Task: estimate the PBEsol on rescaled r2SCAN geometries result for fluorine trapped by the scandium vacancy in Al3Sc (scandium trialuminide) in #221 (F next to 3 Al, including the vacancy's formation, F taken from HF with release of H2, removed Sc referred to the pure element) (remark: not checked against measurements).
Answer: solution energy (without zero-point energy) 2.47 eV and solution energy (with zero-point energy from r2SCAN) 2.40 eV

Q: What does harmonic transition-state theory on optB88-vdW//rev-vdW-DF2 give for the reaction Mo((CH3)3CN)2(N(CH3)2)2* → Mo((CH3)3CN)(N(CH3)2)2* + (CH3)3CN* on Mo(110) precovered with 9.1 O per nm² (1.75 nm² cell) (remark: the same calculation in rev-vdW-DF2 missed its lab check on clean surfaces' barriers)?
A: The log10 of the backward rate constant in s⁻¹ (300 °C, per site at unit coverages) is -12.7 and the log10 of the reaction probability per collision from the gas (300 °C, if the layer doesn't block it) is 0.0.

Q: What does harmonic transition-state theory on r2SCAN+rVV10//rev-vdW-DF2 give for the decomposition of surface-bound Ru(CH2CHCHCH2) to surface-bound Ru(CH2CHCHCH) and H on Ru(0001) with 11.8 coadsorbed O atoms per nm² (1.02 nm² cell) (remark: the same calculation in rev-vdW-DF2 missed its lab check on clean surfaces' barriers; the barrier may be too high, as the path starts above the reactants' lowest state)?
A: The log10 of the forward rate constant in s⁻¹ (200 °C) is 0.3, the log10 of the forward rate constant in s⁻¹ (300 °C) is 2.5, the log10 of the forward rate constant in s⁻¹ (400 °C) is 4.0 and the log10 of the backward rate constant in s⁻¹ (300 °C, per site at unit coverages) is 8.8.

Task: estimate the LAK on r2SCAN geometries result for an H atom (neighbours Zn at 1.67 Å (which has 3 O), Zn at 1.68 Å (3 O); nearest O at 2.88 and 3.03 Å) at an O vacancy holding one H (charge +1; as H on metal; the missing O was bonded to 1 In and 3 Zn; nearest metals Zn at 1.9 Å, Zn at 1.9 Å, Zn at 2.5 Å, In at 2.7 Å and In at 3.3 Å) in amorphous In-Zn oxide (In:Zn = 1:3) (remark: such values missed their lab check, which had only other elements; a learned potential made the glass; the structure isn't a minimum in HSE06).
Answer: quadrupole coupling C_Q of ²H 0.054 MHz and field-gradient asymmetry η 0.62

Task: estimate the HSE06 on r2SCAN geometries result for an O atom (bonded to 3 In and 1 Zn at 2.06 to 2.30 Å) (the higher in coupling of 2 such) in a-InGaZnO4 model prepared by cooling at 270 K/ps (defect-free, quenched sample 4) (remark: such values missed their lab check; a learned potential made the glass).
Answer: quadrupole coupling C_Q of ¹⁷O 2.00 MHz

Q: What does r²SCAN give for an O atom (bonded to 1 Ga and 3 Zn; 3.20 Å from the defect) at an O vacancy holding two H (charge +2; as one H on metal and a hydroxyl; the missing O was bonded to 2 Ga and 1 Zn; nearest metals Ga at 1.8 Å, Zn at 1.9 Å, Ga at 2.0 Å, Ga at 3.2 Å and Ga at 3.4 Å) in amorphous In-Ga-Zn oxide (In:Ga:Zn = 1:1:4) (remark: such values missed their lab check; a learned potential made the glass)?
A: The quadrupole coupling C_Q of ¹⁷O is -2.05 MHz and the field-gradient asymmetry η is 0.14.

Task: estimate the r2SCAN on PBEsol geometries result for chemical (antisite) disorder in TaSi2 (tantalum disilicide) in #180 (long-range order parameter 0.50, where 1 is ordered and 0 random) (remark: the lattice partly rebuilt itself on relaxing; a cell changed shape, which a film might not allow).
Answer: density of states at the Fermi level 0.38 states/(eV atom) and energy above the perfect crystal 0.395 eV/atom

Q: What does HSE06 on r2SCAN geometries give for a Zn atom (bonded to 4 O at 1.93 to 2.02 Å) in amorphous gallium-zinc oxide (1:1 Ga:Zn) (defect-free, quenched sample 1) (remark: such values missed their lab check; a learned potential made the glass)?
A: The quadrupole coupling C_Q of ⁶⁷Zn is 15.8 MHz.

Q: What does RPBE give for an N-Ga3 dangling bond near the polar GaN/Si3N4 interfaces (0.9 Å into the GaN from interface 2, the N face, (000-1), of GaN against Si3N4, total charge 0, reaction: N• + H2 → N-H + H) (remark: one path at one site in one model; the released atom ends up bonded, not free; no saddle lies above both ends; not checked against measurements)?
A: The reverse barrier is 1.05 eV.

Task: estimate the r2SCAN ΔSCF on HSE06 geometries result for a Si atom (bonded to 1 H at 1.48 Å and 3 Si at 2.31 to 2.35 Å; 0.9 Å into the Si from the interface) in a stack of Si(110) with an overlayer of SiO2 (remark: atoms' shifts narrowly missed their lab check; one small model of the interface; the frozen core made Si's shifts 12% too large in test molecules).
Answer: core-level Si 2p binding-energy shift (relative to the mean line inside the Si) -0.23 eV

Q: What does r²SCAN give for Ge DB with Ge_2O backbonding near the GeO2/Ge(001) interface (0.9 Å into the Ge from interface 1, total charge -1, reaction: Ge-H + H in a bond of the channel → bare Ge + H2) (remark: one path at one site in one model; the bonds that change differ from those named; not checked against measurements)?
A: The energy of the initial state relative to the neutral dangling bond alone, H2 in the gas and an electron at the conduction edge of Ge is 0.48 eV, the energy of the transition state relative to the neutral dangling bond alone, H2 in the gas and an electron at the conduction edge of Ge is 1.22 eV and the energy of the final state relative to the neutral dangling bond alone, H2 in the gas and an electron at the conduction edge of Ge is 0.14 eV.

Q: What does r2SCAN-D4//ωB97X-D3(BJ) give for the gas-phase DEA reaction WO3 + e⁻ → WO2 + O⁻ (remark: not checked against measurements)?
A: The thermochemical threshold energy at 0 K is 4.88 eV.

Q: What does RPBE on r2SCAN geometries give for the recoil ejection of Br from the surface of surface obtained by adding 6.1 Br atoms per nm² to bare Cu(111) (kick along the outward normal to the Br atom, which has 3 Br-Cu bonds to the surface and is outermost, 0.66 nm² cell at 0 K) (remark: the same calculation in r2SCAN missed its lab check on differences between elements' cohesive energies)?
A: The frozen-atom removal energy (to take neutral Br far away with every atom frozen) is 2.53 eV.

Task: estimate the optB88-vdW//rev-vdW-DF2 result for the reaction Rh(EtCp)(chd)* + O* → Rh(cyclo[C(CHCH3)CHCHCHCH])(chd)* + OH* on Rh(111) (chd: 1,3-cyclohexadiene) (remark: this method puts whole depositions too far uphill).
Answer: reaction energy (each species adsorbed separately) -1.82 eV

Q: What does B3LYP-D4/C-PCM with no outer waters give for [Mn(C3H4N2)(OH)(H2O)4]⁺ dissolved in water (octahedral, sextet, ligand bound by 1 ring N, protonated at ring N; ligand, in any protonation state: pyrazole)?
A: The highest harmonic wavenumber is 3836 cm-1.

Q: What does harmonic transition-state theory on RPBE//rev-vdW-DF2 give for cyclo[C(CH3)(SiI3)CHCHCHCH]* dissociation to cyclo[C(CH3)(SiI2)CHCHCHCH]* + I* over the Sc/Si-terminated (010) surface of ScSi (indexed with c < a < b) (remark: a pose with a barely broken bond is lower; the program warned about an electronic state; it probably has a faster way to split; no saddle, as the path falls straight to the products; a reactant or product has no intact minimum)?
A: The log10 of the backward rate constant in s⁻¹ (300 °C, per site at unit coverages) is 1.1.

Q: What does r2SCAN + one-dimensional multiphonon theory with HSE06 coupling give for interstitial gold (Au_i) in α-aluminum oxide in #167 (net spin 0 μB at charge +3 and 1 μB at charge +2, in a metastable form at charge +2) (remark: the same atoms are lower as another defect; other routes probably dominate; the repulsion is overstated; such values missed their lab check badly, and real capture can be far faster)?
A: The direct multiphonon capture cross-section at 300 K (hole capture at charge +2) is 5.7e-23 cm².

Q: What does r2SCAN+rVV10//rev-vdW-DF2 give for Rh(C2H5)F2 adsorbed on the Al/Rh termination of RhAl(110) (remark: the same calculation in rev-vdW-DF2 missed its lab check)?
A: The formation energy (against Rh(s), CH4(g), HF(g) and H2(g)) is 0.44 eV.

Q: What does RPBE//r2SCAN+rVV10 give for the reaction H2O(g) → OH* + H* (dissociative adsorption) at the two atoms of one dimer (bare As and bare As) on clean GaAs(001)-(2×4)β2 (the dimer is a top one, 2.55 nm² cell) (remark: r2SCAN+rVV10 missed its lab check on barriers)?
A: The activation barrier (from the adsorbed state) is 2.52 eV, the transition-state energy (relative to the separated reactants) is 2.23 eV and the reverse barrier is 0.78 eV.

Q: What does ωB97M-V//r2SCAN+rVV10 give for the reaction O-H* + Ru(chd)(CO)3 → O-Ru(CO)3(chd·H)* (Ru(chd)(CO)3 = tricarbonyl(1,3-cyclohexadiene)ruthenium) at a full inhibitor layer of (dimethylamino)trimethylsilane (bound by SiMe3(NMe2) + H* → SiC3H9* + C2H7N; 2.8 per nm²), less one molecule per cell, on amorphous SiO2 with 4.1 OH/nm² (1.45 nm² cell) (remark: not checked against measurements; one patch of a glass that a learned potential made; the slab has a lower form)?
A: The transition-state energy (relative to the separated reactants) is 1.17 eV, the activation barrier (from the adsorbed state) is 1.93 eV, the shift of the transition-state energy by the inhibitor (inhibited less uninhibited surface, each at its best site) is 1.28 eV and the reaction energy (from the separated reactants to the adsorbed products) is -0.18 eV.

Task: estimate the PBE0-D3(BJ)/SMD//B3LYP-D4 with no outer waters result for the binding of HO2⁻ to [Pb(HO2)(H2O2)(OH)] in water to give [Pb(HO2)3]⁻ and H2O (ligand, in any protonation state: peroxide) (remark: the same calculation in ωB97M-V/SMD missed its lab check; the method's mean absolute error on like measurements is 8.8 log units).
Answer: log10 of the binding constant at 25 °C 10.9

Q: What does PW6B95-D3(BJ)//ωB97X-D3(BJ) give for the gas-phase reaction Ru(tmm)(CO)2 + Si(OH)3(Si(OH)3) → Ru(Si(OH)3)2(tmm)(CO)2 (second reactant: a molecular model of an oxygen vacancy, which is an Si-Si bond; surface modeled: silica; tmm: trimethylenemethane) (remark: not checked against measurements)?
A: The activation enthalpy at 298 K (from separated reactants, singlet path) is -31.2 kJ/mol.

Task: estimate the PBE0-D3(BJ)/SMD//B3LYP-D4 result for the aqueous cleavage of the Ge-Ge bond of GeH(GeH3)2-GeH3 (a cluster model of germanium) by OH⁻ (3 further explicit waters, etchant at 1 mol/L, direct path with no adduct) (remark: this method missed its lab check).
Answer: Gibbs energy of the reactant complex relative to the separated reactants (25 °C) 29.0 kJ/mol, Gibbs energy of the intermediate relative to the separated reactants (with the bond broken and a new group on the center, 25 °C) 93.7 kJ/mol, Gibbs energy of the second transition state relative to the separated reactants (H transfer, 25 °C) 113.0 kJ/mol and Gibbs energy of the product complex relative to the separated reactants (25 °C) 51.9 kJ/mol

Task: estimate the transition-state theory on rev-vdW-DF2 with r2SCAN+rVV10's prefactor result for a Si monomer on bare GaN(10-10) (remark: the same calculation in r2SCAN+rVV10 missed its lab check on barriers; the adatom is metastable, as it's lower once it enters or rearranges the surface).
Answer: rate per path of hopping in the second easiest direction (25 °C) 2.3e-23 s⁻¹, rate per path of hopping in the second easiest direction (100 °C) 2.6e-16 s⁻¹, rate per path of hopping in the second easiest direction (250 °C) 3e-08 s⁻¹ and rate per path of hopping in the second easiest direction (400 °C) 0.00087 s⁻¹

Task: estimate the CCSD(T)//PBE0-D3(BJ) result for the gas-phase reaction VCl4 + NH3 → VCl3(NH2) + HCl (remark: not checked against measurements; the barrier from the reactants' complex may be much higher).
Answer: activation enthalpy at 298 K (one step, from separated reactants) 70.4 kJ/mol

Q: What does r2SCAN+rVV10 give for polar orthorhombic (Pca21) Hf0.5Zr0.5O2 with Ti on 6.25% of the cation sites ((111) film at -1% biaxial strain, one quasi-random Hf15Zr15Ti2O64 cell) (remark: not checked against measurements)?
A: The mean static permittivity (at fixed strain) is 23.9, the static permittivity normal to the film (at fixed strain) is 24.7, the mean optical permittivity is 5.03, the static permittivity along the long axis a (at fixed strain) is 21.0, the static permittivity along b (at fixed strain) is 25.9 and the static permittivity along the polar axis c (at fixed strain) is 25.0.

Q: What does HSE give for F on O's site in monoclinic HfO2 in P21/c (on the O site with 3 Hf neighbours at a mean 2.08 Å, net spin 0 μB at charge +1 and 1 μB at charge 0) (remark: from an extrapolated curve; such barriers missed their lab check, and real ones can be far lower)?
A: The classical capture barrier from the configuration-coordinate curves (electron capture at charge +1) is 0.11 eV and the Marcus capture barrier (electron capture at charge +1) is 0.13 eV.

Q: What does GGA-PBEsol give for YPt2 in Fd-3m (r2SCAN structure)?
A: The mean Fermi velocity is 4.70 ×10⁵ m/s.

Q: What does r2SCAN with half a core hole give for an O atom (neighbours Ga at 1.83 Å (which has 3 O), Zn at 2.04 Å (4 O), Zn at 2.12 Å (4 O), Zn at 2.21 Å (3 O); 2.49 Å from the defect) at an O vacancy (charge 0; the missing O was bonded to 1 Ga and 3 Zn; nearest metals Zn at 1.4 Å, Zn at 1.6 Å, Zn at 2.0 Å, Ga at 2.5 Å and Zn at 2.9 Å) in amorphous In-Ga-Zn-O (In:Ga:Zn = 1:3:6) (1 eV broadening, energy scale calibrated to ZnO's measured peak) (remark: such values missed their lab check; a learned potential made the glass)?
A: The onset of the O K-edge absorption (where the cross-section reaches 0.25 Mb) is 531.43 eV, the centroid of the O K-edge absorption (over 528 to 548 eV) is 538.60 eV, the peak energy of the O K-edge absorption (1st of 4 peaks) is 533.7 eV, the peak energy of the O K-edge absorption (2nd of 4 peaks) is 536.9 eV, the peak energy of the O K-edge absorption (3rd of 4 peaks) is 539.5 eV and the peak energy of the O K-edge absorption (4th of 4 peaks) is 545.1 eV.

Task: estimate the transition-state theory on r2SCAN+rVV10 result for the reaction O-H* + AlMe2(OiPr) → O-AlMe(OiPr)* + CH4 (AlMe2(OiPr) = isopropoxodimethylaluminium) on Cu2O(100) with 5.6 bridging OH/nm² (model of native copper oxide) (1.43 nm² cell, gas at 10 Pa) (remark: this method missed its lab check on sticking probabilities; includes a rearrangement of the surface; with estimated vibrations).
Answer: log10 of the net rate per site in s⁻¹, ignoring competing reactions (150 °C) 4.3, log10 of the net rate per site in s⁻¹, ignoring competing reactions (250 °C) 4.3, log10 of the net rate per site in s⁻¹, ignoring competing reactions (350 °C) 4.3 and log10 of the net rate per site in s⁻¹, ignoring competing reactions (450 °C) 4.2

Task: estimate the r2SCAN with semicore states result for a Ga atom (bonded to 5 O at 1.85 to 2.01 Å) in amorphous In-Ga-Zn-O (In:Ga:Zn = 1:1:2) (defect-free, quenched sample 1) (remark: such values missed their lab check; a learned potential made the glass).
Answer: quadrupole coupling C_Q of ⁷¹Ga -13.4 MHz

Task: estimate the PBE0-D3(BJ)//ωB97X-D3(BJ) result for cleavage of the ZnCl–H bond in gas-phase ZnHCl (remark: not checked against measurements).
Answer: bond dissociation energy at 0 K 3.24 eV